First-principles data

With PBE+U, we obtain for Sb2Ti2V2O11 (space group C2/m) an energy of formation of -2.55 eV per atom.
With PBE, we obtain for the strontium zirconium titanium oxide Sr2ZrTiO6 (space group P4mm, #99) an energy of formation of -3.22 eV per atom.
With PET-MAD-S 1.6 (machine-learned potential), we obtain for ordered AlP0.2As0.8 (space group R3m, #160) an energy of formation of -0.63 eV per atom.
Calculations on KZn2Ga2 (space group P4/nmm) with PBEsol (remark: doubtful: it includes the strain energy of another functional's geometry) yield an energy of formation of -0.01 eV per atom.